Simulation summary

transition state of the gas-phase reaction Mo(CO)5 + Si(NH2)4 → MoH(NHSi(NH2)3)(CO)5, singlet path; second reactant: a molecular model of an amino group; surface modeled: silicon nitride by ωB97X-D3(BJ) => H-N distance (breaking bond) 1.73 Å, H-N Mayer bond order (breaking bond) 0.18, Mo-H distance (forming bond) 1.69 Å, Mo-H Mayer bond order (forming bond) 0.56, Mo-N distance (forming bond) 2.21 Å, Mo-N Mayer bond order (forming bond) 0.55
gas-phase reaction MoOCl4 + Si(NH2)(OSiH3)3 → Mo(NHSi(OSiH3)3)(OH)Cl4, second reactant: a molecular model of an amino group on oxide; surface modeled: silicon oxynitride by ωB97X-D3(BJ) => H-N distance (broken bond, in the product) 3.04 Å, H-N Mayer bond order (broken bond, in the product) 0.00, Mo-N distance (new bond in the product) 1.89 Å, Mo-N Mayer bond order (new bond in the product) 1.27, H-O distance (new bond in the product) 0.97 Å, H-O Mayer bond order (new bond in the product) 0.91
C<sub>6</sub>H<sub>5</sub>NH<sub>2</sub>···Si(OCH<sub>3</sub>)(OSiH<sub>3</sub>)<sub>3</sub> reactant complex on the gas-phase pathway to CH<sub>3</sub>OH + Si(OSiH<sub>3</sub>)<sub>3</sub>(NHC<sub>6</sub>H<sub>5</sub>), singlet; second reactant: a molecular model of a methoxy group; surface modeled: silica by ωB97X-D3(BJ) => H-N distance (bond that the reaction breaks) 1.01 Å, H-N Mayer bond order (bond that the reaction breaks) 0.95, Si-O distance (bond that the reaction breaks) 1.63 Å, Si-O Mayer bond order (bond that the reaction breaks) 1.21, H-O distance (bond that the reaction forms) 2.26 Å, H-O Mayer bond order (bond that the reaction forms) 0.00